With RPBE, we obtain for diffusion of the interstitial C along the Σ3 (112)[1-10] symmetric tilt grain boundary in CsCl-type RuAl (remark: not checked against measurements) a segregation energy from the same defect in bulk RuAl (negative if bound) of -1.31 eV.